Computed values

Hf2Sn3S4Se6 (space group P3m1) by PET-OMat-S+D3(BJ) (machine-learned potential) -> shear modulus (Hill average) 18.90 GPa, Young's modulus (Hill average) 48.25 GPa, elastic constant C11 118.1 GPa, elastic constant C12 31.94 GPa, elastic constant C13 14.02 GPa, elastic constant C33 33.26 GPa